Calculated properties

We ran DFT (r2SCAN) on a Ga vacancy near the interface of Al2O3 on As-terminated In0.5Ga0.5As(001) (5.4 Å into the In0.5Ga0.5As from interface 1, the upper As-terminated (001) face of In0.5Ga0.5As against Al2O3, at a site bonded to 4 As) (remark: one site in one model; shallow levels aren't counted; the defect moves or rebonds away from this site) and found that its stable charge across the gap of In0.5Ga0.5As is 1 e.